- ordered Ba$_{0.5}$Sr$_{0.25}$Ca$_{0.25}$ [Immm]: r2SCAN atomic volume 57.7 Å3/atom
- ZnV [Cmme]: r2SCAN magnitude of e²qQ/h at the Zn site 7.43 MHz, Zn NQR frequency ν$_{NQR}$ (highest line) 2.08 MHz
- InNi$_3$La$_2$Si$_4$ [P$\bar{4}$m2]: r2SCAN average interband contribution to Im(ε) in the 800–2500 nm range 23
- Tm2Co12P7 [P-6]: r2SCAN shortest Co–P distance 2.11 Å, shortest Tm–P distance 2.78 Å